Calculated properties

Calculations on a primary knock-on arsenic atom in gallium monoarsenide (GaAs) in F-43m, No. 216 (one simulation of a primary knock-on atom with 4 bonds to gallium, 0 K cell of 144 atoms, launched with 13.1 eV roughly 3° off [100] and 52° from head-on toward a bonded neighbor, launch line passing 1.9 Å from the gallium atom 4.3 Å ahead) with RPBE on r²SCAN geometries (remark: not checked against measurements) yield a stored energy of the relaxed damage of 7.00 eV.
Calculations on the gas-phase dissociation GaCl3(AsH3)⁺ (in loosely held pieces) → GaCl2(AsH3)⁺ + Cl with ωB97M-V//ωB97X-D3(BJ) (remark: not checked against measurements; DFT may falsely share the charge between the ion's pieces) yield a D(0 K) of 1.47 eV.
Calculations on an isolated slab with 5 metal-atom layers built from bulk P21/c ZrO2 in the (111) orientation (NH3 coverage of 1 per 49 Å² on each side) with r²SCAN+rVV10 (remark: not checked against measurements; sensitive to the arrangement of H) yield an absolute difference in E_vac between the top and bottom surfaces of 0.00 eV and an ionization potential change ΔI compared with the bare slab (bulk valence band top to vacuum level, both faces averaged) of -1.14 eV.
With r²SCAN, we obtain for La on Ti's site in Pb2ZrTiO6 in R3m (remark: this charge state isn't settled) a shortest La–O bond length, q = +3 of 2.20 angstrom, a La dopant offset from the lattice site at q = +3 of 0.09 angstrom, a shortest La–O bond length, q = 0 of 2.25 angstrom, a La dopant offset from the lattice site at q = 0 of 0.09 angstrom, a shortest La–O bond length, q = -1 of 2.26 angstrom and a La dopant offset from the lattice site at q = -1 of 0.08 angstrom.
Calculations on a Cl atom (bonded to Al and 2 Ru of the surface) of adsorbed atomic Cl on bare RuAl(110) (coverage 1.00 per nm²) with r²SCAN+rVV10 yield a Cl–Al(surf) bond length of 2.42 angstrom, a shortest Cl(adsorbate)–Ru(surface) bond length of 2.47 angstrom, a distance from Cl to the farthest surface Ru atom bonded to it of 2.48 angstrom and a Δz above the uppermost heavy atom of the adsorbate-free surface of 1.9 angstrom.
With scalar-relativistic ωB97M-V, we obtain for a free pair of neutral scandium and antimony atoms (vs. Ecm, classical scattering on the repulsive part of V(r), lowest state found) (remark: not checked against measurements) a σm at 100 eV of 4.77 Å², a σm at 300 eV of 2.84 Å², a σm at 1000 eV of 1.45 Å² and a σm at 3000 eV of 0.729 Å².
With RPBE + dilute-defect thermodynamics with r²SCAN vibrations, we obtain for a Vac(V) center in vanadium disilicide (VSi2) in P6222, No. 180 (remark: the same calculation in r2SCAN missed its lab check on diffusion in compounds) a log10 ceq (per lattice site) at 400 °C, stoichiometric composition of -13.3, a log10 of the equilibrium defect concentration per lattice site at 400 °C with 0.2 at.% excess Si of -2.5 and a log10 of the equilibrium defect concentration per lattice site at 400 °C with 0.2 at.% excess V of -20.6.
With ωB97M-V//ωB97X-D3(BJ), we obtain for the EI fragmentation WCl5(C2H4) + e⁻ → [C2H4]⁺ + WCl5 + 2e⁻ (gas phase) (remark: not checked against measurements) a 0 K thermochemical limit for the reaction of 10.57 eV.
Calculations on a Zn atom (neighbours O at 1.91, 1.96 and 1.97 Å; nearest metal Zn at 2.66 Å; 1.71 Å from the defect) at an O vacancy (charge +1; the missing O was bonded to 2 In and 2 Zn; nearest metals Zn at 1.7 Å, In at 2.1 Å, In at 2.2 Å, Zn at 2.9 Å and Zn at 3.4 Å) in a-InGaZnO (In:Ga:Zn = 5:1:3) with LAK on r²SCAN geometries (remark: a learned potential made the glass; the structure isn't a minimum in HSE06; it may ionize in a larger cell; this form is never the stable one in HSE06) yield a Ns↑ − Ns↓ in the atom's PAW sphere of 0.041 electrons, an atomic p spin population (PAW sphere) of 0.042 electrons and a net spin of d character in the atom's projector augmented-wave sphere of 0.003 electrons.
Calculations on 2-atom Co cluster on the clean buckled-dimer Ge(100)-p(2×2) surface (putative global minimum, including any reaction with the surface) with r²SCAN+rVV10 (remark: this method missed its lab check; an atom lies within the surface; it reacts with the surface, and a lower structure may well be missing; the reference is hcp Co, though this method puts fcc lower) yield an E_form per atom (vs. bulk metal) of 0.92 eV.
Calculations on the splitting of the germanium model compound Ge(GeH3)(OH)2-GeH3 at the Ge-Ge bond by the OH⁻ anion in water (associative pathway, 3 additional explicit waters, etchant concentration 1 mol/L) with B3LYP-D4/C-PCM (remark: this method missed its lab check; ωB97M-V's barriers for Ge and SiGe are far above those from measured etch rates) yield a ΔG(lower → upper point) at T = 25 °C using the barrier-determining pair from ωB97M-V of 81.3 kJ/mol.
With LAK on r²SCAN+rVV10 geometries, we obtain for 2H-MoSe2 (P63/mmc) with As on 6.25% of the Se sites (2.0×10²¹ cm⁻³) (bulk layered crystal, periodic array of neutral dopants, at the undoped r2SCAN+rVV10 lattice, no spin-orbit coupling) (remark: not checked against measurements) a change in VBM energy due to doping, with the host atom cores as reference of 0.283 eV, an unfolded spectral weight of the valence band maximum of 80 %, an As-projected weight of the valence-band edge of 10 %, a ΔE_CBM (doped minus undoped, host cores aligned) of 0.064 eV, a spectral weight retained by the conduction band edge of 95 % and a fraction of the conduction band edge state on arsenic of 0.6 %.
With r²SCAN ΔSCF, we obtain for an O atom (neighbours Zn at 2.00 Å (which has 4 O), Zn at 2.02 Å (4 O), Zn at 2.08 Å (4 O), In at 2.15 Å (5 O); 2.62 Å from the defect) at interstitial H (charge -1; as H on metal; nearest metals Zn at 1.8 Å, In at 1.9 Å, Zn at 2.7 Å, Ga at 2.7 Å and In at 2.8 Å) in low-density a-InGaZnO4 (ρ = 5.24 g/cm³) (remark: not checked against measurements; a learned potential made the glass; usually not the lowest form at this charge; includes a lasting rearrangement of the glass; without the cell's charged background, about 0.2 eV higher per unit of positive charge) an O 1s chemical shift in binding energy, referenced to the average of all O sites in the defect-free film of -0.69 eV.
Calculations on scission of surface-bound CH2N(CH2)NH2 into surface-bound CH2NCH2 and NH2 on Cu(111) with r²SCAN+rVV10//rev-vdW-DF2 (remark: the same calculation in rev-vdW-DF2 missed its lab check) yield a forward activation barrier from the adsorbed reactant of 0.90 eV.
With r²SCAN+rVV10//rev-vdW-DF2, we obtain for Rh(MeCp) adsorbed on Rh(111) (remark: the same calculation in rev-vdW-DF2 missed its lab check; the slab's lower magnetic state isn't used) a formation energy w.r.t. Rh(s) + CH4(g) + H2(g) of 6.02 eV.
With transition-state theory on r²SCAN+rVV10, we obtain for the reaction [C4H9S]* + HfCp2Cl2 → Cl* + [C4H9S]Hf(C5H5)2Cl (HfCp2Cl2 = dichlorobis(cyclopentadienyl)hafnium) at a full inhibitor layer of butanethiol (bound by BuSH + OH* → C4H9S* + H2O; 3.3 per nm²) on non-crystalline HfO2 with 6.7 surface OH groups per square nanometer (surface cell area 1.19 nm², p = 10 Pa) (remark: not checked against measurements; an unconfirmed saddle; one patch of a glass that a learned potential made; with estimated vibrations) an Arrhenius activation energy of the reaction from the adsorbed state at 250 °C of 0.87 eV, a log10 of the first-order pre-exponential factor for reaction of the adsorbed species in s⁻¹ at 250 °C of 11.4, a log10 of the surface reaction rate constant relative to the adsorbed state, k in s⁻¹, T = 250 °C of 3.0, a lg(k_rev/s⁻¹), T = 250 °C of 9.3 and a log10 of the reaction probability at 250 °C of -7.7.
With rev-vdW-DF2, we obtain for HF adsorbed on bare TiN(100) (coverage 0.86 per nm², reacted: split into F (on Ti) and H (on Ti), 1 F-H bond opened) (remark: the same calculation in r2SCAN+rVV10 missed its lab check) an E_ads for reactive adsorption from the gas phase (negative if exothermic) of -1.33 eV.
Calculations on the band of the skeletal bend at C bonded to three C and Hf (mixed with the skeletal bend at CH bonded to two C and Hf; the lower in wavenumber of 2 such; 4 modes per cell) at the reacting site after the step N-H* + Hf(MeCp)2Me(OMe) → N-Hf(MeCp)2(OMe)* + CH4 on β-Si3N4(0001) with NH2 and NH coverages of 6.0 and 6.0 nm⁻² (simulation cell of 1.5 nm²) with rev-vdW-DF2 (remark: such values missed their lab check in r2SCAN+rVV10; the product may have lower forms; less sure, as it couples to atoms that were held) yield a harmonic band position averaged over modes with intensities as weights of 332 1/cm.
Calculations on the gas-phase reaction MnBr2 → MnBr + Br with a collision-limit estimate on r²SCAN-D4//PBE0-D3(BJ) (remark: not checked against measurements) yield an upper limit of log10 k∞ (k∞ in s⁻¹) at 200 °C of -25.5, an upper limit of log10 k∞ (k∞ in s⁻¹) at 300 °C of -18.1 and an upper limit of log10 k∞ (k∞ in s⁻¹) at 400 °C of -12.9.
Calculations on amorphous indium gallium zinc oxide (In:Ga:Zn = 1:3:2 in atomic ratio) with interstitial hydrogen (mean of 4 sites, each with 2 Zn nearest neighbours) with HSE (remark: a learned potential made the glass; probably too shallow; leaves out levels buried in the valence band) yield a Kohn-Sham eigenvalue of the occupied H state minus E_CBM (q = -1) of -2.30 eV.
With GGA-PBEsol, we obtain for O at the Ir(111)/N-terminated wurtzite AlN(000-1) coincidence interface (one solute per 0.77 nm² of interface, lattice-matched at 4:3 surface cells with a 30° twist, mismatch strain of 1% and 1% taken up by AlN) (remark: not checked against measurements; an idealized interface, with no sites tried inside the AlN; a lower, rearranged form isn't counted) a min E_seg vs. substitutional solute in bulk Ir (E_seg < 0: segregation favored) of -2.21 eV.
Calculations on one HF molecule in fluorosilicate glass (SiOF) with 7% F (modelled as Si36F8O68) (at one cell's bottleneck, in a ring of 8 Si and 8 O atoms, centred 2.23 Å from the nearest atom of the undisturbed glass, closest contact H to O 1.76 Å) with transition-state theory on r²SCAN+rVV10 (remark: not checked against measurements; the glass is a bond-switching model; may hold only below about 10^4 Pa; uncertain by an order of magnitude or more; a real film may be far more permeable) yield a common logarithm of that cell's permeation coefficient in mol/(m s Pa) for a dilute gas at 25 °C of -13.5.
Calculations on the recoil ejection of F from the surface of initially bare Si(100), with buckled dimers (p(2×2)), then modified (added HF: 1.7 per nm²) (kick along the outward normal to the F atom, which has 1 F-Si bond to the surface and is outermost, 1.18 nm² cell at 0 K, one trajectory after a recoil of 6.825 eV) with r²SCAN molecular dynamics yield a sphere-integrated magnetic moment on the F after 6.76 fs of 0.00 μ_B, a sphere-integrated magnetic moment on the F after 14.83 fs of 0.00 μ_B, a sphere-integrated magnetic moment on the F after 23.83 fs of 0.00 μ_B, a sphere-integrated magnetic moment on the F after 35.83 fs of 0.44 μ_B and a sphere-integrated magnetic moment on the F after 49.33 fs of 0.49 μ_B.
Calculations on the reaction Al-O + H2O → Al-OH + H-O of one molecule with one Al-O bond in a-MgAl2O4 (at one typical 1.82 Å bond of the attacked AlO5 unit, leaving O shared by 2 Al and 1 Mg, its other bonds at 98° and 116° to this one) with PBE0-D3(BJ) on r²SCAN+rVV10 geometries (remark: a learned potential made the glass) yield a computed Γ-point band gap of the cell before the molecule is introduced of 6.06 eV.
Calculations on the gas-phase reaction ZnMe2(PMe3) → ZnMe2 + PMe3 with a collision-limit estimate on r²SCAN-D4//PBE0-D3(BJ) (remark: not checked against measurements; at the collision or kT/h limit) yield an upper limit of log10 k∞ (k∞ in s⁻¹) at 200 °C of 13.0.
Calculations on the reaction Si-CH3 + HF → Si-F + CH4 of one molecule with one Si-CH3 bond in amorphous Si36N22C28H54 (SiCN:H, [H] = 39 at.%) (for one 1.85 Å Si–C bond selected for low product energy, attacked Si coordinated by 2 N and 2 C, leaving C by 3 H and 1 Si, at 108°, 110° and 114° to the breaking bond) with transition-state theory on r²SCAN+rVV10 (remark: not checked against measurements; the glass is a bond-switching model; may be several orders of magnitude too high; the highest of 2 saddles; no tunnelling or back reaction) yield a log10 of the rate constant in s⁻¹ from the pre-reaction complex at 25 °C of -17.6 and a common logarithm of the rate per bond in s⁻¹ at sorption equilibrium with 1 bar of gas at 25 °C of -23.1.
Calculations on H2 adsorbed on amorphous Al2O3 with 7.2 OH per nm², carrying the product of Mo(cht)(CO)3 → Mo(cht)(CO)2* + CO (surface cell area 1.11 nm², p = 10 Pa) with transition-state theory on rev-vdW-DF2//r²SCAN+rVV10 (remark: not checked against measurements; one patch of a glass that a learned potential made; the slab has a lower form) yield a log₁₀ of the equilibrium fractional surface coverage of the undissociated molecule at 250 °C, reactions excluded of -7.8.
With PBEsol ΔSCF on r²SCAN+rVV10 geometries, we obtain for a C atom (bonded to H and 2 C, and to 3 Ru of the surface; one of 2 alike) of intact adsorbed MgCp2 on Ru(0001) (clean surface) (at a coverage of 0.99/nm²) (remark: not checked against measurements; partly dissociated, with a bond stretched by over 18%) a core-level C 1s binding-energy shift (relative to C bonded to H, 2 C and Mg in gaseous MgCp2, after adding the adsorbate-free surface's work function) of 0.12 eV.
With DFT-LDA, we obtain for rutile TiO2 with 2 Al for Ti and 1 O vacancy in 8 formula units (lowest arrangement found, (110) film clamped to the lattice of SnO2, space group P1, the ideal rutile cell's axes a ≤ b) (remark: not checked against measurements; undoped rutile TiO2 comes out much too soft; includes local shifts around the defects) a mean polar displacement Δ_Ti along a of 0.002 angstrom, an avg. Ti polar shift ∥ b of 0.027 angstrom and an average c-axis polar displacement of titanium atoms of 0.094 angstrom.
Calculations on subsurface interstitial O under the Al-terminated γ-TiAl(110) surface (indices of the four-atom cell, 1.5 O atoms/nm², most stable site 2.15 to 5 Å deep) with BEEF-vdW on rescaled rev-vdW-DF2 geometries (remark: the same calculation in rev-vdW-DF2 missed its lab check on pure metals) yield an E_abs (O reference: H2O(g) − H2(g), exothermic if < 0) of -0.89 eV and a ΔE relative to on-surface O of 0.97 eV.
With harmonic transition-state theory on optB88-vdW//rev-vdW-DF2, we obtain for surface decomposition of SiHCl* to SiH* + Cl* on the Si termination of Mo3Si(110) (remark: the same calculation in rev-vdW-DF2 missed its lab check on barriers) a log10 of the forward rate constant in s⁻¹ at 200 °C of 8.9, a log10 of the forward rate constant in s⁻¹ at 300 °C of 9.6, a log10 of the forward rate constant in s⁻¹ at 400 °C of 10.1 and a log10 of the reverse rate constant in s⁻¹ at 300 °C, per site at unit coverages of 9.9.
With transition-state theory on r²SCAN+rVV10, we obtain for tetrakis(dimethylamido)hafnium adsorbed on a full inhibitor layer of aniline (bound by aniline → C6H6N* + ½ H2; 2.0 per nm²), less one molecule per cell, on bare Co(0001) slab (surface cell area 1.47 nm², p = 10 Pa) (remark: not checked against measurements; it binds more strongly between the inhibitors; rates may be too high at low temperature; with estimated vibrations) a log₁₀ of the equilibrium fractional surface coverage of the undissociated molecule at 250 °C, reactions excluded of -4.0.